## a-InGaZnO4 model prepared by cooling at 3 K/ps, O atom (bonded to 2 In, 1 Ga and 1 Zn; to 1 In, 1 Ga and 1 Zn without the defect; 3.15 Å from the defect) at an O vacancy with one H 2.2 Å away (charge -1; as H on metal; the missing O was bonded to 1 In, 1 Ga and 2 Zn; the metals nearest to the vacant site are Ga at 1.7 Å, Zn at 1.8 Å, Zn at 2.3 Å, In at 2.4 Å and Zn at 2.9 Å)
LAK on r2SCAN geometries results
remark: such values missed their lab check; a learned potential made the glass; metals trap two of the electrons, and in HSE06 such forms are almost never as stable as charge +1
quadrupole coupling C_Q of ¹⁷O: 2.72 MHz

## amorphous GaZnO_x (Ga/Zn = 5/1), O atom (bonded to 3 Ga; 2.88 Å from the defect) at interstitial H (charge +1; as a hydroxyl; nearest metals Ga at 2.3 Å, Ga at 2.4 Å, Ga at 2.5 Å, Ga at 2.6 Å and Ga at 3.4 Å)
DFT (r2SCAN) results
remark: such values missed their lab check; a learned potential made the glass; includes a lasting rearrangement of the glass
quadrupole coupling C_Q of ¹⁷O: 6.52 MHz
field-gradient asymmetry η: 0.31

## amorphous In-Ga-Zn-O (In:Ga:Zn = 1:3:6), O atom (bonded to 2 Ga and 1 Zn; 3.78 Å from the defect) at an O vacancy (charge +2; the missing O was bonded to 2 Ga and 1 Zn; nearest metals Ga at 2.0 Å, Zn at 2.5 Å, Zn at 3.1 Å, Ga at 3.2 Å and Zn at 3.4 Å)
LAK on r2SCAN geometries results
remark: such values missed their lab check; a learned potential made the glass; includes a lasting rearrangement of the glass
quadrupole coupling C_Q of ¹⁷O: 3.28 MHz

## amorphous In-Ga-Zn oxide (In:Ga:Zn = 2:1:2), O atom (bonded to 2 In, 1 Ga and 1 Zn; to 2 In and 1 Ga without the defect; 2.48 Å from the defect) at an O vacancy holding two H (charge 0; as two H on metals; the missing O was bonded to 1 In, 1 Ga and 1 Zn; nearest metals Ga at 1.7 Å, Zn at 2.1 Å, In at 2.2 Å, Zn at 3.4 Å and Ga at 3.5 Å)
DFT (r2SCAN) results
remark: such values missed their lab check; a learned potential made the glass
quadrupole coupling C_Q of ¹⁷O: 2.96 MHz
field-gradient asymmetry η: 0.28

## amorphous In-Ga-Zn oxide (In:Ga:Zn = 3:2:1), O atom (bonded to 1 In and 2 Ga; 2.58 Å from the defect) at interstitial H (charge -1; as H on metal; nearest metals In at 1.8 Å, In at 1.9 Å, Ga at 2.9 Å, Ga at 3.0 Å and Ga at 3.1 Å)
DFT (r2SCAN) results
remark: such values missed their lab check; a learned potential made the glass; usually not the lowest form at this charge; includes a lasting rearrangement of the glass
quadrupole coupling C_Q of ¹⁷O: 6.13 MHz
field-gradient asymmetry η: 0.31

## amorphous In-Ga-Zn-O (In:Ga:Zn = 1:4:1), O atom (bonded to 1 In, 1 Ga and 1 Zn at 1.80 to 2.39 Å), sample 8, generated by quenching, no defect introduced
HSE06 on r2SCAN geometries results
remark: such values missed their lab check; a learned potential made the glass; the sign means little, as η is near 1
quadrupole coupling C_Q of ¹⁷O: 5.36 MHz

## amorphous GaZnO_x (Ga/Zn = 1/5), O atom (bonded to 4 Zn; 3.47 Å from the defect) at interstitial H (charge -1; as a hydroxyl; nearest metals Zn at 2.3 Å, Zn at 2.3 Å, Zn at 2.4 Å, Zn at 2.4 Å and Zn at 2.5 Å)
DFT (r2SCAN) results
remark: such values missed their lab check; a learned potential made the glass; it may ionize in a larger cell; metals trap two of the electrons, and in HSE06 such forms are almost never as stable as charge +1; includes a lasting rearrangement of the glass
quadrupole coupling C_Q of ¹⁷O: 2.90 MHz
field-gradient asymmetry η: 0.28

## amorphous In-Ga-Zn oxide (In:Ga:Zn = 10:1:1), O atom (bonded to 3 In; 3.88 Å from the defect) at an O vacancy holding one H (charge -1; as H on metal; the missing O was bonded to 4 In; nearest metals In at 1.7 Å, In at 1.9 Å, In at 2.6 Å, In at 2.6 Å and In at 4.0 Å)
LAK on r2SCAN geometries results
remark: such values missed their lab check; a learned potential made the glass; it may ionize in a larger cell; metals trap two of the electrons, and in HSE06 such forms are almost never as stable as charge +1
quadrupole coupling C_Q of ¹⁷O: 3.40 MHz

## amorphous In-Ga-Zn oxide (In:Ga:Zn = 2:1:3), O atom (bonded to 3 Zn; 2.30 Å from the defect) at interstitial H (charge +1; as a hydroxyl; nearest metals Ga at 2.4 Å, Zn at 2.6 Å, Zn at 2.7 Å, In at 2.7 Å and Ga at 3.0 Å)
LAK on r2SCAN geometries results
remark: such values missed their lab check; a learned potential made the glass
quadrupole coupling C_Q of ¹⁷O: 3.43 MHz

## amorphous GaZnO_x (Ga/Zn = 1/1), O atom (bonded to 2 Ga and 2 Zn at 1.89 to 2.09 Å), sample 4, generated by quenching, no defect introduced
DFT (r2SCAN) results
remark: such values missed their lab check; a learned potential made the glass
quadrupole coupling C_Q of ¹⁷O: -2.57 MHz
field-gradient asymmetry η: 0.29

## amorphous InGaO_x (In/Ga = 2/1), O atom (bonded to 2 In and 2 Ga at 1.90 to 2.29 Å), sample 5, generated by quenching, no defect introduced
HSE06 on r2SCAN geometries results
remark: such values missed their lab check; a learned potential made the glass
quadrupole coupling C_Q of ¹⁷O: 2.47 MHz

## amorphous In-Ga-Zn oxide (In:Ga:Zn = 3:1:1), O atom (bonded to 4 In; 3.40 Å from the defect) at interstitial H (charge -1; as a hydroxyl; nearest metals Ga at 2.5 Å, In at 2.6 Å, In at 2.7 Å, Zn at 2.8 Å and In at 2.8 Å)
HSE06 on r2SCAN geometries results
remark: such values missed their lab check; a learned potential made the glass; it may ionize in a larger cell; metals trap two of the electrons, and in HSE06 such forms are almost never as stable as charge +1
quadrupole coupling C_Q of ¹⁷O: -2.48 MHz